initially bare amorphous InGaZnO4, after replacing 7.7 O per nm² by S, reaction O(surface) + H2S(g) → S(surface) + H2O(g), 1.16 nm² cell; HSE06//r2SCAN+rVV10 (remark: not checked against measurements; a rebuilt layer, which a real surface needn't reach; one patch of a glass that a learned potential made; the slab may be too thin); cumulative average reaction energy up to this coverage, starting from zero: -1.05 eV; average reaction energy from 6.0 per nm² to this coverage: -0.86 eV